Simulation summary

| Compound | Space group | Case | experiment | Functional | Remark | Result |
|---|---|---|---|---|---|---|
| RaBaPt₂P₂ (10-1) | No. 4 | - | - | r²SCAN | - | surface energy γ 0.68 J/m^2 |
| LiAl(CO₃)₂ | No. 148 | compare: mixture | - | LDA | - | LDA equilibrium volume 8.26 Å³/atom; LDA formation energy -2.272 eV atom⁻¹ |
| Ba₃Ta₂O₈ | No. 166 | - | - | r²SCAN | - | net magnetic moment μ 0.00 μB/atom |
| O-bridged dimer structure H₂N-Si-O-Si-SH | - | - | - | Quantum ESPRESSO (PBE, equivalent core) | - | O 1s CLS -0.74 eV; N 1s CLS -0.21 eV; Si 2p CLS (left atom) 1.44 eV |
| BaCdZnO₃ | No. 44 | - | - | r²SCAN | - | ionisation energy of a hydrogen-like donor 5.33 meV; effective Bohr radius of a hydrogenic donor 43.5 angstrom; total (electronic + ionic) dielectric constant ε_0 for screening of a point charge 31.5 |
| AFI-type SiO2 at 270 K and 2 bar | - | Xe alone | - | VASP (PBE-D3) | - | −ΔH_ads 26.1 kJ/mol; activation barrier for intracrystalline diffusion 1.10 RT |
| rock-salt calcium monoselenide | No. 225 | - | smallest direct gap 4.9 eV (NaCl structure, 2 K, at X) | HSE06 | - | calculated min. direct gap 4.01 eV |
| SrNdAlO₄ | No. 107 | - | - | r²SCAN | 4f moments left out | net magnetic moment μ 0.00 μB/atom |